{"formula": "MgAl2Se4", "sg": "Pnma", "case": "(100) surface", "xc": "r²SCAN+rVV10", "ionization energy [eV]": 6.35}
{"formula": "TiCsTe2", "sg": "R-3m", "case": "(11-20) surface plane", "xc": "r²SCAN", "surface energy [J/m2]": 0.20}